[GGA-PBEsol] Tl2O, 2D sheet, in-plane ε_xx = ε_yy = -3%: calculated band gap = 0.49 eV
[HSE06@PBE] Cd4HgZnTe6 (Cm, monoclinic), P = 4 GPa: calculated band gap = 1.32 eV
[PBEsol0] NaMgF3 (Pnma), +0.75% biaxial strain in the (001) plane: calculated band gap = 9.95 eV
[GW (G0W0 from PBE)] ordered PbZr0.5Ti0.5O3 (P4mm, tetragonal), -3% equibiaxial strain in (100): calculated band gap = 3.42 eV